Simulation summary

Compound; System; Functional; Remark; Result
free-standing ZrO2 slab (parent phase: monoclinic P21/c, orientation: (-111), cation layers: 6); p(2×1), clean surfaces, 2 substitutional Al at Zr sites with 1 O vacancy per 89 Å² cell, dopants in the middle of the film; PBEsol on r2SCAN+rVV10 geometries; not checked against measurements; "energy to dissolve Al from α-alumina, with the displaced host cations forming monoclinic ZrO2 1.554 eV per Al; absolute value of the change in the vacuum potential jump on dopant incorporation 0.06 eV"
free-standing HfO2 slab (parent phase: monoclinic P21/c, orientation: (-111), cation layers: 6); 2 H2O adsorbed per face, 2 Al for Hf and 1 O vacancy per 44 Å² cell, dopants in the middle layers; one-shot HSE06 on r2SCAN+rVV10 orbitals and geometries; not checked against measurements; energy to dissolve Al from α-alumina, with the displaced host cations forming monoclinic HfO2 1.438 eV per Al
free-standing wurtzite (P6_3mc) GaN(10-10) slab with 6 cation layers; p(2×1), clean surfaces, 1 Al on Ga sites per 33 Å², dopants in the top cation layer; PBEsol on r2SCAN+rVV10 geometries; not checked against measurements; "solution energy (taking up wurtzite AlN and giving off wurtzite GaN) -0.038 eV per Al; doping-induced change in the vacuum level difference (dopant-side surface minus opposite surface) -0.09 eV"